We ran r²SCAN+D3(BJ) on 4H-silicon carbide and found that its relative total energy (R3m phase taken as zero) is -0.07 meV/atom.